compound & system & method & remark & result \\
\hline
a-In-Zn-O (cation ratio In:Zn = 1:2) & O atom (bonded to 1 In and 2 Zn; 2.95 Å from the defect) at an O vacancy holding two H (charge +2; as one H on metal and a hydroxyl; the missing O was bonded to 2 In and 2 Zn; nearest metals Zn at 1.9 Å, In at 2.4 Å, Zn at 2.7 Å, In at 2.7 Å and Zn at 3.1 Å) & HSE06 on r2SCAN geometries & such values missed their lab check; a learned potential made the glass & C_Q (e²qQ/h) of ¹⁷O 3.67 MHz \\
amorphous In-Zn oxide (In:Zn = 1:1) & O atom (bonded to 2 In and 2 Zn; 2.98 Å from the defect) at interstitial H (charge -1; as H on metal; nearest metals In at 1.8 Å, In at 1.9 Å, Zn at 2.9 Å, Zn at 3.0 Å and Zn at 3.2 Å) & LAK on r2SCAN geometries & such values missed their lab check; a learned potential made the glass; usually not the lowest form at this charge & C_Q (e²qQ/h) of ¹⁷O 3.33 MHz \\
non-crystalline In–Ga–Zn oxide with [In]:[Ga]:[Zn] = 4:1:1 & O atom (neighbours In at 2.10 Å (which has 4 O), In at 2.11 Å (5 O), In at 2.11 Å (5 O); 2.68 Å from the defect) at an O vacancy holding one H (charge -1; as H on metal; the missing O was bonded to 4 In; nearest metals In at 1.8 Å, In at 2.1 Å, In at 2.5 Å, In at 2.5 Å and Ga at 3.4 Å) & LAK on r2SCAN geometries & such values missed their lab check; a learned potential made the glass; it may ionize in a larger cell; metals trap two of the electrons, and in HSE06 such forms are almost never as stable as charge +1 & C_Q (e²qQ/h) of ¹⁷O 4.54 MHz; asymmetry η$_{Q}$ of the quadrupole coupling tensor 0.22 \\
non-crystalline In–Ga–Zn oxide with [In]:[Ga]:[Zn] = 10:1:1 & O atom (bonded to 4 In; 2.76 Å from the defect) at an O vacancy holding two H (charge +2; as one H on metal and a hydroxyl; the missing O was bonded to 2 Ga and 1 Zn; nearest metals Ga at 1.8 Å, Zn at 1.9 Å, Ga at 2.8 Å, Ga at 3.2 Å and In at 3.5 Å) & HSE06 on r2SCAN geometries & such values missed their lab check; a learned potential made the glass & C_Q (e²qQ/h) of ¹⁷O 3.38 MHz \\
amorphous Ga-Zn oxide (Ga:Zn = 1:2) & O atom (bonded to 1 Ga and 3 Zn; 3.09 Å from the defect) at an O vacancy holding two H (charge 0; as two H on metals; the missing O was bonded to 1 Ga and 3 Zn; nearest metals Ga at 1.7 Å, Zn at 2.2 Å, Zn at 2.4 Å, Zn at 2.5 Å and Zn at 3.3 Å) & LAK on r2SCAN geometries & such values missed their lab check; a learned potential made the glass; includes a lasting rearrangement of the glass & C_Q (e²qQ/h) of ¹⁷O -2.14 MHz \\
non-crystalline In–Ga–Zn oxide with [In]:[Ga]:[Zn] = 2:1:3 & O atom (bonded to 2 In and 1 Zn; 3.98 Å from the defect) at an O vacancy holding one H (charge +1; as H on metal; the missing O was bonded to 2 In and 2 Zn; nearest metals Zn at 2.0 Å, In at 2.1 Å, In at 2.4 Å, Zn at 2.5 Å and Zn at 3.5 Å) & HSE06 on r2SCAN geometries & such values missed their lab check; a learned potential made the glass & C_Q (e²qQ/h) of ¹⁷O 4.41 MHz \\
amorphous In-Ga-Zn oxide (In:Ga:Zn = 1:1:2) & O atom (neighbours Ga at 1.86 Å (which has 4 O), Zn at 1.92 Å (4 O), In at 2.16 Å (6 O); 2.36 Å from the defect) at interstitial H (charge -1; as H on metal; nearest metals Zn at 1.6 Å, Ga at 1.8 Å, Zn at 2.9 Å, Ga at 3.0 Å and Ga at 3.3 Å) & HSE06 on r2SCAN geometries & such values missed their lab check; a learned potential made the glass; usually not the lowest form at this charge; includes a lasting rearrangement of the glass & C_Q (e²qQ/h) of ¹⁷O 5.32 MHz; asymmetry η$_{Q}$ of the quadrupole coupling tensor 0.54 \\
non-crystalline In–Ga–Zn oxide with [In]:[Ga]:[Zn] = 1:2:1 & O atom (bonded to 2 In and 1 Ga; 3.37 Å from the defect) at an O vacancy with one H 3.9 Å away (charge -1; as H on metal; the missing O was bonded to 2 Ga and 1 Zn; the metals nearest to the vacant site are Ga at 1.3 Å, Ga at 2.1 Å, In at 2.1 Å, Ga at 3.3 Å and Ga at 3.4 Å) & HSE06 on r2SCAN geometries & such values missed their lab check; a learned potential made the glass; metals trap two of the electrons, and in HSE06 such forms are almost never as stable as charge +1 & C_Q (e²qQ/h) of ¹⁷O 5.25 MHz \\
amorphous In-Ga-Zn oxide (In:Ga:Zn = 3:2:1) & O atom (bonded to 2 In and 1 Ga at 1.88 to 2.28 Å), defect-free, quenched sample 5 & HSE06 on r2SCAN geometries & such values missed their lab check; a learned potential made the glass & C_Q (e²qQ/h) of ¹⁷O 5.64 MHz \\
Ga$_{2}$O$_{3}$ in the amorphous state & O atom (bonded to 3 Ga; 1.97 Å from the defect) at an O vacancy (charge +2; the missing O was bonded to 4 Ga; nearest metals Ga at 2.1 Å, Ga at 2.1 Å, Ga at 2.3 Å, Ga at 2.4 Å and Ga at 3.1 Å) & HSE06 on r2SCAN geometries & such values missed their lab check; a learned potential made the glass & C_Q (e²qQ/h) of ¹⁷O 5.66 MHz \\
amorphous In-Ga oxide (In:Ga = 1:2) & O atom (bonded to 3 In and 1 Ga; 3.55 Å from the defect) at interstitial H (charge +1; as a hydroxyl; nearest metals Ga at 2.3 Å, In at 2.7 Å, Ga at 3.1 Å, In at 3.3 Å and Ga at 3.3 Å) & LAK on r2SCAN geometries & such values missed their lab check; a learned potential made the glass & C_Q (e²qQ/h) of ¹⁷O -2.78 MHz \\
a-In-Ga-O (cation ratio In:Ga = 1:5) & O atom (bonded to 3 Ga; 3.66 Å from the defect) at interstitial H (charge -1; as a hydroxyl; nearest metals Ga at 2.3 Å, Ga at 2.5 Å, Ga at 2.6 Å, Ga at 2.7 Å and Ga at 2.9 Å) & HSE06 on r2SCAN geometries & such values missed their lab check; a learned potential made the glass; metals trap two of the electrons, and in HSE06 such forms are almost never as stable as charge +1; includes a lasting rearrangement of the glass & C_Q (e²qQ/h) of ¹⁷O 5.44 MHz \\